First-principles data

orthorhombic MnCs2F4 [No. 62]
functional: r2SCAN+U
remark: the magnetic order is undecided
largest site-resolved magnetic moment: 4.00 μ_B
J_s: 0.00 T
E(lowest non-FM order) − E(FM): 0.0 meV per magnetic atom

rhombohedral PtFeSr2O6 [No. 148]
functional: r²SCAN
largest site-resolved magnetic moment: 3.71 μ_B
J_s: 0.00 T
modulus of the electron spin polarization P(E_F): 0.0 %
E(lowest non-FM order) − E(FM): -31 meV per magnetic atom